low-density a-InGaZnO4 model with ρ = 5.53 g·cm⁻³, O atom (bonded to 3 In; to 3 In and 1 Ga without the defect; 2.94 Å from the defect) at an O vacancy (charge +2; the missing O was bonded to 2 In and 1 Ga; nearest metals In at 2.5 Å, Ga at 3.0 Å, In at 3.0 Å, Zn at 3.1 Å and In at 3.3 Å) by LAK on r2SCAN geometries (remark: such values missed their lab check; a learned potential made the glass) => NQCC C_Q for ¹⁷O -3.73 MHz